First-principles data

formula & space group & theory & shortest O nearest-neighbour distance [angstrom] & maximum distance from O to its first-shell neighbors [angstrom] \\
\hline
ordered Zr$_{0.25}$Ti$_{0.75}$O$_2$ & Cm & DFT (PBE) & 1.770 & 2.202 \\